V_O near the a-Al₂O₃/a-SiO₂ interface, 0.9 Å into the amorphous SiO2 from interface 1, total charge 0, reaction: Si-Si + H2O → Si-OH + H-Si | RPBE (remark: one path at one site in one model; an end point may not be fully relaxed; not checked against measurements) | initial-state energy, E_IS, with the lone neutral site and H₂O in the gas phase as the energy zero: 0.26 eV
polar Pca2₁ HfO₂ containing La on 12.5% of cation sites together with compensating O-site vacancies on 3.12% of O sites, clamped to the polar phase's (111) plane at 0% biaxial strain, in its own lowest orientation, one quasi-random Hf28La4O62 cell | HSE06 on r2SCAN+rVV10 geometries (remark: not checked against measurements) | computed bandgap (counting any defect levels): 5.62 eV
hafnium orthosilicate (I4₁/amd, no. 141), boron–vacancy defect pair (B_Si–V_O), charge 0, Cs symmetry | PBEsol at r2SCAN's lattice | mean B–O distance (defect B to 3 O neighbours): 1.400 Å
transition state for the gas-phase ligand-exchange reaction RuCl₄ + Al(C₂H₅)₃ → Ru(C₂H₅)Cl₃ + Al(C₂H₅)₂Cl, singlet path | ωB97X-V | bond-forming Al···Cl distance: 2.67 Å | Al–Cl Mayer bond order (forming bond): 0.23
Ir(111)-(2×2)-O (θ = 1/4, fcc sites), Si atom (bonded to 3 H, and to Ir of the surface) of intact adsorbed SiH3, coverage 0.98 per nm² | RPBE ΔSCF on r2SCAN+rVV10 geometries (remark: not checked against measurements; at best metastable, as a reacted form is lower) | XPS chemical shift of Si 2p3/2 vs. Si bonded to 4 H in SiH₄(g) (adsorbate-free surface work function added): -2.86 eV
nickel disilicide (Fm3̄m, no. 225), calcium incorporated on the silicon sublattice (Ca_Si), rich limits set by the pure elements or spontaneous vacancies, ignoring other compounds | RPBE on r2SCAN geometries (remark: not checked against measurements) | solution energy of Ca under Ni-rich conditions, relative to bulk Ca: 0.78 eV | solution energy of Ca under Si-rich conditions, relative to bulk Ca: 1.25 eV
Pd(111) with 3.8 Cl per nm² on its terrace, etch step *PdCl + *Cl → PdCl2(g) (the Pd is an adatom, and takes Cl from the terrace), 1.05 nm² cell | r2SCAN+rVV10 (remark: not checked against measurements; r2SCAN+rVV10's magnetism here may be an artefact) | energy change of the surface reaction up to the adsorbed products, without desorption: -0.46 eV | E(adsorbed product, lowest form found) − E(reactant state): -0.68 eV
Ge4Se3S (P-1), interstitial Ti, an ordered alloy | r2SCAN+rVV10 (remark: the spin is unsure; a lower state may be missing) | N_unpaired (q = +4): 0.0 | N_unpaired (q = +3): 1 | N_unpaired (q = +2): 2 | N_unpaired (q = 0): 2 | N_unpaired (q = -1): 1 | N_unpaired (q = -2): 2
rutile-phase GeO₂ (space group P42/mnm) with 6.25% of the Ge atoms replaced by W (2.2×10²¹ cm⁻³), periodic array of neutral dopants, at the undoped r2SCAN lattice, site symmetry mmm, no spin-orbit coupling | r2SCAN meta-GGA (remark: not checked against measurements; another form is close in energy, and other methods may prefer it; dopant states pin the Fermi level, so the carrier count is an estimate) | rigid-band Fermi level above the CBM of the pristine host at the same electron density: 0.168 eV | g(E_F) of the undoped host in the rigid-band model at equal electron concentration: 4.2e+20 per eV per cm³
α-cristobalite SiO2(101) with 4.9 single silanols per nm², band of the Si-O stretch of OH bonded to Si (mixed with the bend of OH bonded to Si; motion of the slab's own bonds; the lower in wavenumber of 2 such; 2 modes per cell) at the reacting site before the step O-SiMe3* + AlMe2(OiPr) → O-AlMe(OiPr)* + SiMe4 (earlier: SiMe3(NMe2) binds at O-H and loses NMe2 as HNMe2), 1.6 nm² cell | DFT (PBEsol) (remark: such values missed their lab check in r2SCAN+rVV10) | harmonic freq. (intensity-weighted avg.): 891 1/cm
tantalum mononitride (Fm3̄m, no. 225), unsupported Ø 0.42 nm nanowire with [111] axial orientation, made, 10 atoms per repeat, as Ta5N5 | RPBE on rescaled r2SCAN geometries | electronic DOS per atom at the Fermi energy (smearing applied, Fermi energy in the bandgap): 0.0002 states/(eV atom)
AlTi₂N (P6₃/mmc, no. 194), V_Ti–B complex, B next to 4 Al and 5 Ti, one Al atom moved from its own site to a site of Ti, including the vacancy's formation, B taken from α-rhombohedral B, removed Ti referred to the pure element | r2SCAN meta-GGA (remark: not checked against measurements) | solution energy without ZPE correction: 4.21 eV
Si(110), with one H on each top Si atom, then modified (H replaced by F: 7.2 per nm²), recoil ejection of F from the surface, kick along the outward normal to the F atom, which has 1 F-Si bond to the surface and lies 0.03 Å below the highest atom, 1.25 nm² cell at 0 K, one trajectory after a recoil of 7.181 eV | r2SCAN molecular dynamics | site-projected magnetic moment of the F (atomic spheres) at 6.55 fs: 0.00 μB | site-projected magnetic moment of the F (atomic spheres) at 14.22 fs: 0.00 μB | site-projected magnetic moment of the F (atomic spheres) at 23.14 fs: 0.00 μB | site-projected magnetic moment of the F (atomic spheres) at 33.64 fs: 0.44 μB | site-projected magnetic moment of the F (atomic spheres) at 48.64 fs: 0.55 μB | site-projected magnetic moment of the F (atomic spheres) at 66.64 fs: 0.59 μB
C_i near the SiO₂/4H-SiC(112̄0) interface, 0.7 Å into the amorphous SiO2 from interface 2, bonded to 1 C + 1 O at charge +2, bonded to 1 C + 1 O + 1 Si at charge -2 | HISS (remark: one site in one model; one charge is only metastable; the same calculation in HSE06 missed its lab check) | (-1/-2) charge transition level above the VBM of 4H-SiC: 4.80 eV
amorphous InGaZnO₄ with a surface OH density of 6.9 nm⁻², reaction OH* + MeOH → OMe* + H2O (surface group's replacement), 1.16 nm² cell | HSE06-D3(BJ)//r2SCAN+rVV10 (remark: not checked against measurements; one patch of a glass that a learned potential made) | reactant E_ad (negative for exothermic adsorption): -0.90 eV | E_rxn (non-interacting reactants to non-interacting products): 0.02 eV | energy of the separated products relative to the separated reactants for the best site identified: -0.05 eV | energy of the adsorbed products relative to the separated reactants, prior to desorption: -0.60 eV | ΔE_des (gaseous product): 0.62 eV
surface step Ru(acac)2(CO)₂* → Ru(acac)2(CO)* + CO* on a slab of Ru(0001) carrying 23.9 preadsorbed B atoms per nm², 1.59 nm² cell, acac: acetylacetonate | optB88-vdW//rev-vdW-DF2 (remark: the same calculation in rev-vdW-DF2 missed its lab check on clean surfaces' barriers; the barrier may be too high, as the path starts above the reactants' lowest state; the saddle has no imaginary mode on a rigid slab; the surface itself rearranges; the search may have missed a lower arrangement of the layer) | apparent activation barrier, referenced to the gas-phase reactant: -0.98 eV | ΔΔE_TS (covered − clean, each vs. gas phase): 1.76 eV
first transition state in the aqueous cleavage of the Si-O bond of Si(OH)2-O in the ring Si(OH)2O(SiH2O)4 (a cluster model of SiO2) by HF2⁻ with NH4⁺, 3 further explicit waters, etchant at 1 mol/L, its parts already together, associative path; at this point: Si-F forms | B3LYP-D4/C-PCM | Si–O distance to the leaving group: 1.649 Å | magnitude of the imaginary vibrational frequency: 147 1/cm | d(Si–F) of the forming bond: 2.218 Å | entering group–reaction centre–leaving group angle: 81 deg
monoclinic hafnium dioxide (P2₁/c, no. 14), niobium incorporated on the hafnium sublattice (Nb_Hf), in its lowest form at each charge | DD-r2SCAN (remark: not checked against measurements) | lowest principal value of the elastic dipole tensor for q = +1, E_F = E_VBM (positive = expansive): -8.8 eV | intermediate principal component of the defect elastic dipole in charge state +1, Fermi energy at the valence-band maximum, positive for a defect that expands the host: -4.5 eV | largest principal elastic dipole component, q = +1, Fermi level referenced to and set at the VBM (positive sign for lattice dilation): -3.0 eV
clean (2×2)-reconstructed InP(111)A surface, neutral C atom on P's site, 1.80 nm² cell | rev-vdW-DF2//r2SCAN+rVV10 (remark: r2SCAN+rVV10 missed its lab check; a carrier lies partly on the slab's underside) | segregation energy from layer 6 to a threefold site in layer 2, negative if favored: 0.46 eV | E_seg, 6th → 4th layer (negative if favorable): 0.11 eV
amorphous In-Ga-O with In:Ga = 1:2, In atom (bonded to 6 O; 2.63 Å from the defect) at interstitial H (charge +1; as a hydroxyl; nearest metals Ga at 2.3 Å, In at 2.4 Å, In at 2.6 Å, Ga at 2.7 Å and In at 2.9 Å) | r2SCAN meta-GGA (remark: such values missed their lab check, which had only other elements; a learned potential made the glass) | ¹¹⁵In quadrupole coupling C_Q (eQV_zz/h): -142 MHz | quadrupolar asymmetry: 0.81
wurtzite aluminum nitride, magnesium–vacancy defect pair (Mg_Al–V_N), charge -1, spin 1/2, about Cs symmetry, nucleus: Al with 3 N at 1.90 to 1.94 Å, 3.12 Å from the atom with the most spin, mean of 2 alike | PBEsol on HSE06 geometries | ²⁷Al C_Q: 5.29 MHz | net unpaired spin inside the atomic Voronoi polyhedron: 0.130 electrons
ordered Hf₀.₅Zr₀.₅O₂ (Pc, no. 7), gold incorporated on the hafnium sublattice (Au_Hf), polar orthorhombic phase, Hf and Zr in alternate (001) planes, charge -2, spin 1/2, about C1 symmetry, nucleus: O with 2 Zr at 2.10 to 2.30 Å and 2 Hf at 2.15 to 2.23 Å, 4.46 Å from the atom with the most spin | HSE06 hybrid DFT | oxygen-17 hyperfine interaction tensor eigenvalue closest to zero: -2.28 MHz | intermediate-magnitude principal value of the ¹⁷O hyperfine tensor: -2.31 MHz | ¹⁷O HFC principal value A_ii (greatest in magnitude): -6.54 MHz | core correction A_1c to the ¹⁷O Fermi-contact hyperfine coupling: 1.04 MHz
gas-phase ligand exchange Ru(acac)2(CO)2 + BH3 → RuH(acac)(CO)2 + BH2OC(CH3)(CHC(CH3)(O)), acac: acetylacetonate | transition-state theory with Eckart tunneling on r2SCAN-D4//ωB97X-D3(BJ) (ωB97X-V for some structures) (remark: not checked against measurements; overstated, as the saddle lies below the reactants) | log₁₀[k_∞(100 °C)/(cm³ molec⁻¹ s⁻¹)]: -11.4 | log₁₀[k_∞(200 °C)/(cm³ molec⁻¹ s⁻¹)]: -11.9 | log₁₀[k_∞(300 °C)/(cm³ molec⁻¹ s⁻¹)]: -12.2 | log₁₀[k_∞(400 °C)/(cm³ molec⁻¹ s⁻¹)]: -12.3
surface reaction CH₃OH(ads) → CH₃(ads) + OH(ads) on CH₂CHCH₂-covered Mo(321) (2.7 CH₂CHCH₂ per nm²), 1.11 nm² cell | harmonic transition-state theory on RPBE//rev-vdW-DF2 (remark: a structure isn't fully relaxed) | log10 of the reverse rate coefficient in s⁻¹ per surface site at 300 °C, for unit coverages of the reacting species: -5.6
hydroxylated rutile SnO2(110), with 4.7 terminal OH and 4.7 bridging OH per nm², ordered monolayer of the silanetriol C4H12O3Si (O-H* + R-Si(OH)3 → O-Si(OH)2R* + H2O, R = butyl), 3.11 molecules per nm², 2 per cell | BEEF-vdW on rev-vdW-DF2 geometries (remark: this kind of calculation missed its lab check; sensitive to the slab's thickness; such changes were mostly too negative; the silanes aren't cross-linked; includes a rearrangement of the surface) | work function change upon coating (vacuum level shift, no band bending): -0.03 eV
amorphous In-Ga-O with In:Ga = 2:1, O atom (neighbours Ga at 1.85 Å (which has 5 O), Ga at 2.05 Å (5 O), In at 2.18 Å (6 O), In at 2.29 Å (7 O)), defect-free, quenched sample 4, 1 eV broadening, energy scale calibrated to ZnO's measured peak | LAK with a full core hole on r2SCAN geometries (remark: such values missed their lab check; a learned potential made the glass) | oxygen K-edge photoabsorption onset (defined by σ reaching 0.25 Mb): 532.23 eV | O K-edge XAS intensity-weighted average energy (IWAE, 528–548 eV): 538.49 eV | energy position of peak 1 of 2 in the O K-edge X-ray absorption near-edge structure: 533.9 eV | O K-edge absorption peak energy (2nd of 2 peaks): 538.1 eV
wurtzite GaN (P63mc), Sc on Ga's site next to interstitial N, charge 0, spin 1/2, about C1 symmetry | DD-PBE0 on HSE06 geometries | total net spin on gallium atoms: 0.07 electrons | total net spin on nitrogen atoms: 0.93 electrons | total net spin on scandium atoms: 0.00 electrons
aqueous Si-O scission with HF₂⁻ as the etching species (Si(OSiH₃)(OH)₂-OSiH₃ cluster for SiO₂), 4 further explicit waters, etchant at 1 mol/L, associative path | LC-ωPBE-D3(BJ)/SMD//B3LYP-D4 (remark: this method missed its lab check) | Gibbs free energy of the reactant complex relative to the separated reactants at 25 °C: 13.9 kJ mol⁻¹ | Gibbs free energy of the first transition state (Si-F bond formation and H transfer) relative to the separated reactants at 25 °C: 51.9 kJ mol⁻¹ | free energy of intermediate 1 (adduct) at 25 °C with respect to the separated reactants: 35.5 kJ mol⁻¹ | TS2 free energy referenced to the free reactants (H-transfer step, T = 25 °C): 41.3 kJ mol⁻¹ | G_rel of intermediate 2 (adduct, 25 °C, reference: reactants at infinite separation): 39.0 kJ mol⁻¹ | ΔG(separated reactants → Si-O cleavage TS3) at 25 °C: 43.3 kJ mol⁻¹
Ta-site Be in amorphous Ta₅₀Si₂₀N₃₀, mean over sites | r2SCAN meta-GGA (remark: not checked against measurements; a learned potential made the glass; some hops differ from the host atom's; only 2 sites gave a value; sites were chosen for an easy hop of the host's atom) | attractive interaction energy with a neighbouring Ta vacancy (negative if repulsive): -0.18 eV | difference in vacancy-mediated diffusion activation energy from Ta self-diffusion, taken as barrier difference less vacancy binding energy: -1.39 eV
the CsCl-type IrAl(110) / 4 atomic planes of rock-salt TiN(001) / CsCl-type IrAl(110) junction, listed from the bottom up, matched at 7:10:7 surface cells, strained by up to 0.6%, each crystal's close-packed rows turned from the last one's by 9° then 9° | r2SCAN meta-GGA (remark: an idealized interface) | net Bader charge on the lower IrAl per unit interface area: -1.6 e/nm² | Bader charge per area on the TiN (positive = electron deficit): 3.1 e/nm² | net charge per unit area of the upper IrAl from Bader analysis: -1.6 e/nm²
monoclinic ZrO2 (P21/c), C on O's site next to N on O's site, charge 0, spin 1/2, on the O site with 4 Zr at a mean 2.21 Å and the O site with 3 Zr at a mean 2.09 Å, about C1 symmetry, nucleus: Zr with 5 O at 2.03 to 2.46 Å, 1 C at 2.13 Å and 1 N at 2.15 Å, 2.15 Å from the atom with the most spin | HSE06 hybrid DFT (remark: this charge is never the stable one; the isotropic part lacks core polarization) | b(⁹¹Zr) (axial hf coupling, A∥ = a + 2b): -0.63 MHz
CH₂ on F-precovered Rh(111) (11.9 F/nm²), 1.01 nm² cell | rev-vdW-DF2 (remark: this method missed its lab check on clean surfaces) | ΔE_form (ref. CH₄(g) and H₂(g)): 1.04 eV | ΔE_ads relative to the clean surface (positive = weaker adsorption): 0.38 eV